Computed values

| formula | case | theory | remark | nuclear quadrupole coupling constant C_Q of ¹⁷O [MHz] |
|---|---|---|---|---|
| low-density amorphous structure of InGaZnO₄ at 5.53 grams per cubic centimetre | O atom (bonded to 3 In and 1 Zn at 1.92 to 2.37 Å), pristine, quenched model 7 | r²SCAN with semicore states | such values missed their lab check; a learned potential made the glass | -2.64 |